Simulation summary

At the RPBE ΔSCF on r2SCAN+rVV10 geometries level, a Br atom (bonded to Ta of the surface; one of 2 alike) of reacted Br2 (split into 2 × Br (on Ta)) on clean c-TaN(100) with a distorted structure (adsorbate coverage of 0.65 per nm²) (remark: its lab check passed, but had no case like this; the thin slab distorts; the surface is metastable, as it has a lower form; the slab is probably too thin, so it may be 0.4 eV off; other products may be lower) shows a Br 3d5/2 core-level binding energy relative to E_F (calibrated against one experimental peak) of 68.77 eV.
According to PBEsol ΔSCF on r2SCAN+rVV10 geometries, a surface Br atom (bonded to Al of the adsorbate; 2.8 Å above the adsorbate-free surface's top heavy atom) beside reacted AlMe2Cl (split into CH3AlBrCl (with Br from the slab, with no bond to the surface) and CH3 (on Si)) on bromine-passivated Si(100)-2×1 surface with a single Br on every dimer atom (adsorbate coverage of 0.85 per nm²) (remark: its lab check passed, but had no case like this; other products may be lower) has a binding energy E_b of the bromine 3d5/2 level with respect to the vacuum level of the surface without adsorbates (calibrated to one measured line) of 74.24 eV.
According to r2SCAN ΔSCF on r2SCAN+rVV10 geometries, a Br atom (bonded to H, and to Hf of the surface; donating an H bond to F) of intact adsorbed HBr on am-HfO₂ with a surface F concentration of 6.7 at./nm² (adsorbate coverage of 0.84 per nm²) (remark: its lab check passed, but had no case like this; one small patch, and a learned potential made the glass; the surface is metastable, as it has a lower form; at best metastable, as a reacted form is lower; a bond of the surface opens) has a binding energy E_b of the bromine 3d5/2 level with respect to the vacuum level of the surface without adsorbates (calibrated to one measured line) of 75.76 eV.